At the LDA on r2SCAN+rVV10 geometries level, a freestanding (001)-oriented Hf$_{0.5}$Zr$_{0.5}$O$_2$ thin film 6 cation layers thick, cut from the ferroelectric orthorhombic Pca2_1 phase (polar axis c, Hf and Zr in alternate planes, 1×2 cell, with 2 × (OH⁻ added on the positive face and H⁺ added on the negative face), doped with 1 Sr for Hf and 1 O vacancy per 53 Å² cell, dopants in the outermost cation layer at the polarization's positive face) (remark: the same calculation in r2SCAN+rVV10 missed its lab check; includes a lasting rearrangement of the host; the doped film is only metastable with the dopants in the middle) shows a segregation energy from the film's middle (negative if favorable) of -1.251 eV per Sr. At the r2SCAN+rVV10 level, a free-standing ($\bar{1}$11) slab of monoclinic (P21/c) ZrO$_2$ with 6 cation layers (clean film with 1 Sr on the Zr sublattice and 1 O vacancy per cell (A = 44 Å²), Sr in the second-outermost cation layer) (remark: this method missed its lab check) shows a segregation energy from the film's middle (negative if favorable) of -0.333 eV per Sr.